Computed values

## Ca3PuN4 in C2/m, No. 12
DFT-r2SCAN results
electron density of states mass: 5.4 m_e
effective density of conduction states at 300 K: 3.1e+20 per cm³
distance to the next conduction band of its spin: 0.00 eV
distance to the conduction bottom of the other spin: 0.29 eV
hole mass: 1.5 m_e
hole density of states mass: 3.3 m_e

## ScPuO$_{3}$ in Pnma, #62
DFT-r2SCAN results
electron density of states mass: 2.4 m_e
effective density of conduction states at 300 K: 9.2e+19 per cm³
distance to the next conduction band of its spin: 0.09 eV
distance to the conduction bottom of the other spin: 1.09 eV
hole mass: 19 m_e
hole density of states mass: 13 m_e

## ErMo(CN)8·4H2O in P4/nmm
r2SCAN+rVV10 results
electron density of states mass: 10 m_e
effective density of conduction states at 300 K: 8.1e+20 per cm³
distance to the next conduction band of its spin: 2.44 eV
hole mass: 20 m_e
hole density of states mass: 11 m_e
effective density of valence states at 300 K: 8.6e+20 per cm³

## Y4MnSe7 in Cm
r2SCAN+rVV10 results
electron density of states mass: 0.75 m_e
effective density of conduction states at 300 K: 1.6e+19 per cm³
distance to the next conduction band of its spin: 0.41 eV
hole mass: 1.0 m_e
hole density of states mass: 1.4 m_e
effective density of valence states at 300 K: 4e+19 per cm³

## Ba$_{3}$CaRuO$_{6}$ in R$\bar{3}$c, #167
DFT-r2SCAN results
electron density of states mass: 16 m_e
effective density of conduction states at 300 K: 1.6e+21 per cm³
distance to the next conduction band of its spin: 0.00 eV
hole mass: 3.7 m_e
hole density of states mass: 3.5 m_e
effective density of valence states at 300 K: 1.7e+20 per cm³

## AcNbON$_{2}$ in P4mm, #99
DFT-r2SCAN results
electron density of states mass: 0.45 m_e
effective density of conduction states at 300 K: 7.4e+18 per cm³
distance to the next conduction band: 1.14 eV
hole mass: 0.99 m_e
hole density of states mass: 2.6 m_e
effective density of valence states at 300 K: 1.1e+20 per cm³

## Ra3Sc2O5F2 in I4/mmm
DFT-r2SCAN results
electron density of states mass: 0.47 m_e
effective density of conduction states at 300 K: 8.1e+18 per cm³
distance to the next conduction band: 0.40 eV
hole mass: 2.2 m_e
hole density of states mass: 4.6 m_e
effective density of valence states at 300 K: 2.5e+20 per cm³

## BaCa$_{2}$Ti$_{2}$O$_{7}$ in I4/mmm, #139
DFT-r2SCAN results
electron density of states mass: 1.6 m_e
effective density of conduction states at 300 K: 5.2e+19 per cm³
distance to the next conduction band: 0.03 eV
hole mass: 1.7 m_e
hole density of states mass: 2.8 m_e
effective density of valence states at 300 K: 1.2e+20 per cm³